Calculated properties

hybrid DFT (HSE06) run on a Si dangling bond (backed by two C and one N) near the interface of nitrided SiO2 on 4H-SiC(11-20), 0.6 Å into the 4H-SiC from interface 1, total charge 0, reaction: Si• + H2O → Si-OH + H (remark: one path at one site in one model; the bonds that change differ from those named; not checked against measurements) finished: energy of the transition state relative to the neutral dangling bond alone and H2O in the gas = 0.93 eV, energy of the final state relative to the neutral dangling bond alone and H2O in the gas = 0.03 eV